Computed values

Q: What does ωB97M-V/SMD//B3LYP-D4 give for the aqueous cleavage of the Si-Si bond of SiH2(OH)-SiH3 (a cluster model of silicon) by HF with H3O⁺ (3 further explicit waters, etchant at 1 mol/L, its parts already together, associative path) (remark: this method missed its lab check)?
A: The Gibbs energy barrier at 25 °C (largest rise from the reactants or any minimum reached first) is 105.4 kJ/mol and the log10 of the Eyring rate per bond in s⁻¹ (25 °C, 1 mol/L of preassociated etchant) is -5.7.

Task: estimate the PBE0-D3(BJ)/SMD//B3LYP-D4 result for cleavage of Si-C in Si(OH)F₂-CH₂SiH₃ by 2 HF (aq), cluster model of SiC or SiCO (3 additional explicit waters, 1 M preassociated etchant, second alternative path, associative mechanism) (remark: this method missed its lab check).
Answer: Gibbs energy barrier at 25 °C (largest rise from the reactants or any minimum reached first) 147.5 kJ/mol

Task: estimate the r2SCAN-D4/SMD//B3LYP-D4 result for the aqueous reaction between the OH⁻ anion and SiH(SiH₃)F-H (a cluster analogue of silicon) that breaks the Si–H bond (3 additional explicit waters, etchant concentration 1 mol/L, associative mechanism, alternative to the lowest-energy path located) (remark: this method missed its lab check; rough, as a constrained structure stands in for a saddle).
Answer: Gibbs energy barrier at 25 °C (largest rise from the reactants or any minimum reached first) 31.2 kJ/mol

Task: estimate the r2SCAN-D4/SMD//B3LYP-D4 result for the oxidation of the In–Sb bond in the InSb cluster model InCl₂(H₂O)-SbH₂ by H₂O₂ in aqueous solution (3 more waters included explicitly, 1 mol dm⁻³ etchant, oxidation proceeds stepwise) (remark: this method missed its lab check; the metal has fewer neighbors than in many solids, so may react far more easily than its film; the metal may hold too few waters; ωB97M-V's barriers on metals are below measured ones).
Answer: Gibbs energy barrier at 25 °C (largest rise from the reactants or any minimum reached first) 71.9 kJ/mol and log10 of the Eyring rate per bond in s⁻¹ (25 °C, 1 mol/L of etchant) 0.2

Q: What does PBE0-D3(BJ)/SMD//B3LYP-D4 give for the aqueous cleavage of the B-O bond of B(OH)F-OSi(OH)3 (a cluster model of borosilicate glass) by F⁻ with NH4⁺ (associative reaction path, 1 M etchant as a preformed complex, 3 added explicit waters) (remark: this method missed its lab check; rough, as its top isn't a saddle)?
A: The Gibbs energy barrier at 25 °C (largest rise from the reactants or any minimum reached first) is 77.9 kJ/mol and the log10 of the Eyring rate per bond in s⁻¹ (25 °C, 1 mol/L of preassociated etchant) is -0.9.

Task: estimate the ωB97M-V/C-PCM//B3LYP-D4 result for the aqueous cleavage of the Nb-O bond of NbO(OH)2-ONbO(OH)2 (a cluster model of Nb2O5) by H3PO4 (3 further explicit waters, etchant at 1 mol/L, an alternative to the lowest path found, a path on which the metal first binds the new group) (remark: this method missed its lab check; rough, as a constrained structure stands in for a saddle; the metal has fewer neighbors than in many solids, so may react far more easily than its film; the metal may hold too few waters; ωB97M-V's barriers on metals are below measured ones; forms with a further bridge, which can be much lower, were left out).
Answer: Gibbs energy barrier at 25 °C (largest rise from the reactants or any minimum reached first) 52.3 kJ/mol

Task: estimate the r2SCAN-D4/SMD//B3LYP-D4 result for the aqueous-phase reaction of H2O with SiH(SiH₃)₂-SiH₃ (Si cluster model) that breaks the Si-Si bond (neat H₂O, associative path, 6 added explicit H₂O) (remark: this method missed its lab check).
Answer: Gibbs energy barrier at 25 °C (largest rise from the reactants or any minimum reached first) 133.5 kJ/mol and log10 of the Eyring rate per bond in s⁻¹ (25 °C, in pure water) -10.6

Task: estimate the PBE0-D3(BJ)/SMD//B3LYP-D4 result for the aqueous cleavage of the Si-N bond of Si(NH2)(OH)2-NHSiH3 (a cluster model of silicon nitride) by OH⁻ with N(CH3)4⁺ (3 further explicit waters, etchant at 1 mol/L, its parts already together, an alternative to the lowest path found, associative path) (remark: this method missed its lab check; ωB97M-V's Si-N barriers are far below those from measured etch rates).
Answer: Gibbs energy barrier at 25 °C (largest rise from the reactants or any minimum reached first) 59.3 kJ/mol